Simulation summary

With r²SCAN, we obtain for orthorhombic Ga3Ir2La (space group Cmcm) an interband ε2 (3 eV) of 9.1 and an interband ε2 (5 eV) of 9.7.